amorphous GaZnO_x (Ga/Zn = 5/1), O atom (neighbours Ga at 1.85 Å (which has 4 O), Ga at 1.94 Å (4 O), Ga at 2.05 Å (5 O); H at 2.25 Å; 2.25 Å from the defect) at interstitial H (charge -1; as H on metal; nearest metals Zn at 1.6 Å, Ga at 1.8 Å, Ga at 2.7 Å, Ga at 2.8 Å and Ga at 2.8 Å)
functional: r2SCAN meta-GGA
remark: not checked against measurements; a learned potential made the glass; usually not the lowest form at this charge; without the cell's charged background, about 0.2 eV higher per unit of positive charge; with the core hole its sign may differ
initial-state ΔBE(O 1s) vs. the O mean in the defect-free film: -0.31 eV
initial-state oxygen 1s core-electron binding energy minus that of the same atom without the defect: -0.58 eV

amorphous GaZnO_x (Ga/Zn = 2/1), O atom (bonded to 2 Ga and 1 Zn; 3.43 Å from the defect) at interstitial H (charge +1; as a hydroxyl; nearest metals Ga at 2.4 Å, Zn at 2.4 Å, Ga at 2.6 Å, Ga at 3.1 Å and Ga at 3.3 Å)
functional: r2SCAN meta-GGA
remark: not checked against measurements; a learned potential made the glass; without the cell's charged background, about 0.2 eV higher per unit of positive charge; with the core hole its sign may differ
initial-state ΔBE(O 1s) vs. the O mean in the defect-free film: 0.30 eV
initial-state oxygen 1s core-electron binding energy minus that of the same atom without the defect: 0.02 eV

amorphous InGaO_x (In/Ga = 1/2), O atom (bonded to 1 In and 2 Ga; 3.15 Å from the defect) at interstitial H (charge +1; as a hydroxyl; nearest metals Ga at 2.4 Å, Ga at 2.5 Å, In at 2.5 Å, Ga at 2.6 Å and In at 2.8 Å)
functional: r2SCAN meta-GGA
remark: not checked against measurements; a learned potential made the glass; without the cell's charged background, about 0.2 eV higher per unit of positive charge; with the core hole its sign may differ
initial-state ΔBE(O 1s) vs. the O mean in the defect-free film: 0.65 eV
initial-state oxygen 1s core-electron binding energy minus that of the same atom without the defect: 0.43 eV

amorphous GaZnO_x (Ga/Zn = 1/5), O atom (bonded to 1 Ga and 3 Zn; 3.32 Å from the defect) at interstitial H (charge -1; as a hydroxyl; nearest metals Zn at 2.2 Å, Zn at 2.3 Å, Zn at 2.3 Å, Zn at 2.4 Å and Zn at 2.5 Å)
functional: r2SCAN meta-GGA
remark: not checked against measurements; a learned potential made the glass; it may ionize in a larger cell; metals trap two of the electrons, and in HSE06 such forms are almost never as stable as charge +1; without the cell's charged background, about 0.2 eV higher per unit of positive charge; with the core hole its sign may differ
initial-state ΔBE(O 1s) vs. the O mean in the defect-free film: -0.01 eV
initial-state oxygen 1s core-electron binding energy minus that of the same atom without the defect: 0.20 eV

amorphous multicomponent oxide with In, Ga and Zn cations in a mole ratio of 3:1:1, O atom (bonded to 3 In; 3.78 Å from the defect) at interstitial H (charge -1; as H on metal; nearest metals In at 1.8 Å, In at 2.3 Å, In at 2.7 Å, In at 3.0 Å and Ga at 3.2 Å)
functional: r2SCAN meta-GGA
remark: not checked against measurements; a learned potential made the glass; usually not the lowest form at this charge; without the cell's charged background, about 0.2 eV higher per unit of positive charge; with the core hole its sign may differ
initial-state ΔBE(O 1s) vs. the O mean in the defect-free film: -0.23 eV
initial-state oxygen 1s core-electron binding energy minus that of the same atom without the defect: -0.04 eV

amorphous multicomponent oxide with In, Ga and Zn cations in a mole ratio of 1:4:1, O atom (neighbours Ga at 1.85 Å (which has 4 O), Ga at 1.94 Å (4 O), In at 2.14 Å (5 O)), defect-free, melt-quenched sample 6
functional: r2SCAN meta-GGA
remark: not checked against measurements; a learned potential made the glass
initial-state ΔBE(O 1s) vs. the O mean in the defect-free film: 0.88 eV

amorphous InZnO_x (In/Zn = 1/2), O atom (bonded to 2 In and 2 Zn; 2.93 Å from the defect) at an O vacancy (charge 0; the missing O was bonded to 1 In and 3 Zn; nearest metals Zn at 1.7 Å, In at 2.4 Å, Zn at 2.4 Å, Zn at 2.7 Å and Zn at 3.0 Å)
functional: r2SCAN meta-GGA
remark: not checked against measurements; a learned potential made the glass; with the core hole its sign may differ
initial-state ΔBE(O 1s) vs. the O mean in the defect-free film: 0.45 eV
initial-state oxygen 1s core-electron binding energy minus that of the same atom without the defect: 0.17 eV

amorphous In-Ga-Zn oxide (In:Ga:Zn = 2:3:1), O atom (bonded to 1 In and 2 Ga; 3.25 Å from the defect) at an O vacancy holding one H (charge -1; as H on metal; the missing O was bonded to 2 In and 2 Ga; nearest metals Ga at 1.8 Å, In at 2.4 Å, Ga at 2.5 Å, In at 3.1 Å and In at 3.3 Å)
functional: r2SCAN meta-GGA
remark: not checked against measurements; a learned potential made the glass; it may ionize in a larger cell; metals trap two of the electrons, and in HSE06 such forms are almost never as stable as charge +1; without the cell's charged background, about 0.2 eV higher per unit of positive charge; with the core hole its sign may differ
initial-state ΔBE(O 1s) vs. the O mean in the defect-free film: 0.39 eV
initial-state oxygen 1s core-electron binding energy minus that of the same atom without the defect: 0.20 eV

amorphous InGaO_x (In/Ga = 1/5), O atom (bonded to 3 Ga; to 2 Ga without the defect; 3.94 Å from the defect) at interstitial H (charge +1; as a hydroxyl; nearest metals Ga at 2.3 Å, Ga at 2.5 Å, Ga at 2.6 Å, Ga at 3.0 Å and Ga at 3.2 Å)
functional: r2SCAN meta-GGA
remark: not checked against measurements; a learned potential made the glass; without the cell's charged background, about 0.2 eV higher per unit of positive charge; with the core hole its sign may differ
initial-state ΔBE(O 1s) vs. the O mean in the defect-free film: -0.94 eV
initial-state oxygen 1s core-electron binding energy minus that of the same atom without the defect: 0.55 eV

amorphous multicomponent oxide with In, Ga and Zn cations in a mole ratio of 4:1:1, O atom (bonded to 2 In and 1 Ga; 3.16 Å from the defect) at an O vacancy (charge 0; the missing O was bonded to 2 In, 1 Ga and 1 Zn; nearest metals Zn at 1.7 Å, Ga at 1.7 Å, In at 2.4 Å, In at 2.4 Å and Ga at 3.3 Å)
functional: r2SCAN meta-GGA
remark: not checked against measurements; a learned potential made the glass; with the core hole its sign may differ
initial-state ΔBE(O 1s) vs. the O mean in the defect-free film: -0.08 eV
initial-state oxygen 1s core-electron binding energy minus that of the same atom without the defect: -0.15 eV

amorphous InZnO_x (In/Zn = 5/1), O atom (bonded to 3 In and 1 Zn; 3.94 Å from the defect) at an O vacancy (charge 0; the missing O was bonded to 3 In; nearest metals In at 1.6 Å, In at 1.9 Å, In at 2.1 Å, In at 3.6 Å and In at 3.6 Å)
functional: r2SCAN meta-GGA
remark: not checked against measurements; a learned potential made the glass; with the core hole its sign may differ
initial-state ΔBE(O 1s) vs. the O mean in the defect-free film: -0.76 eV
initial-state oxygen 1s core-electron binding energy minus that of the same atom without the defect: -0.07 eV

amorphous InGaO_x (In/Ga = 2/1), O atom (bonded to 2 In and 1 Ga; 3.87 Å from the defect) at an O vacancy (charge +2; the missing O was bonded to 3 In and 1 Ga; nearest metals In at 2.3 Å, Ga at 2.4 Å, In at 2.5 Å, In at 3.2 Å and Ga at 3.5 Å)
functional: r2SCAN meta-GGA
remark: not checked against measurements; a learned potential made the glass; without the cell's charged background, about 0.2 eV higher per unit of positive charge; with the core hole its sign may differ
initial-state ΔBE(O 1s) vs. the O mean in the defect-free film: 0.11 eV
initial-state oxygen 1s core-electron binding energy minus that of the same atom without the defect: 0.18 eV

amorphous InGaZnO4 of low density (5.53 g/cm³), O atom (neighbours Ga at 1.81 Å (which has 4 O), Ga at 1.83 Å (4 O), In at 2.26 Å (3 O); 2.77 Å from the defect) at an O vacancy with one H 2.5 Å away (charge -1; as H on metal; the missing O was bonded to 4 In; the metals nearest to the vacant site are In at 1.9 Å, In at 2.0 Å, In at 2.5 Å, In at 2.7 Å and Ga at 3.6 Å)
functional: r2SCAN meta-GGA
remark: not checked against measurements; a learned potential made the glass; metals trap two of the electrons, and in HSE06 such forms are almost never as stable as charge +1; includes a lasting rearrangement of the glass; without the cell's charged background, about 0.2 eV higher per unit of positive charge; with the core hole its sign may differ
initial-state ΔBE(O 1s) vs. the O mean in the defect-free film: 0.04 eV
initial-state oxygen 1s core-electron binding energy minus that of the same atom without the defect: -0.66 eV

amorphous Ga-Zn oxide (Ga:Zn = 1:2), O atom (bonded to 2 Ga and 2 Zn; 3.12 Å from the defect) at an O vacancy with one H 2.6 Å away (charge -1; as H on metal; the missing O was bonded to 4 Zn; the metals nearest to the vacant site are Zn at 1.5 Å, Zn at 1.6 Å, Zn at 1.8 Å, Zn at 2.1 Å and Zn at 3.5 Å)
functional: r2SCAN meta-GGA
remark: not checked against measurements; a learned potential made the glass; metals trap two of the electrons, and in HSE06 such forms are almost never as stable as charge +1; without the cell's charged background, about 0.2 eV higher per unit of positive charge; with the core hole its sign may differ
initial-state ΔBE(O 1s) vs. the O mean in the defect-free film: -0.13 eV
initial-state oxygen 1s core-electron binding energy minus that of the same atom without the defect: -0.15 eV

amorphous multicomponent oxide with In, Ga and Zn cations in a mole ratio of 1:1:4, O atom (bonded to 4 Zn; 3.47 Å from the defect) at an O vacancy (charge 0; the missing O was bonded to 1 In and 2 Zn; nearest metals Zn at 1.6 Å, Zn at 1.7 Å, In at 1.8 Å, Zn at 2.8 Å and In at 3.0 Å)
functional: r2SCAN meta-GGA
remark: not checked against measurements; a learned potential made the glass; with the core hole its sign may differ
initial-state ΔBE(O 1s) vs. the O mean in the defect-free film: 0.38 eV
initial-state oxygen 1s core-electron binding energy minus that of the same atom without the defect: -0.26 eV

amorphous multicomponent oxide with In, Ga and Zn cations in a mole ratio of 3:2:1, O atom (bonded to 2 In and 1 Ga; 3.99 Å from the defect) at interstitial H (charge -1; as a hydroxyl; nearest metals Zn at 2.2 Å, Zn at 2.4 Å, Zn at 2.5 Å, In at 3.0 Å and In at 3.1 Å)
functional: r2SCAN meta-GGA
remark: not checked against measurements; a learned potential made the glass; the structure isn't a minimum in HSE06; it may ionize in a larger cell; metals trap two of the electrons, and in HSE06 such forms are almost never as stable as charge +1; without the cell's charged background, about 0.2 eV higher per unit of positive charge; with the core hole its sign may differ
initial-state ΔBE(O 1s) vs. the O mean in the defect-free film: -0.37 eV
initial-state oxygen 1s core-electron binding energy minus that of the same atom without the defect: 0.26 eV